With r²SCAN+rVV10, we obtain for methoxo(methyl)bis(methylcyclopentadienyl)hafnium adsorbed on a full inhibitor layer of ethanol (bound by EtOH → C2H5O* + ½ H2; 6.7 per nm²), less one molecule per cell, on bare W(110) (1.48 nm² cell) (remark: the reference layer relaxed to a lower form) a d<sub>min</sub>(Hf_molecule–H_inhibitor) of 3.34 Å, a precursor Hf height above the top non-hydrogen atom of the undisturbed layer of 3.3 Å and a sum of the Bader net atomic charges over the adsorbed molecule of 0.00 e.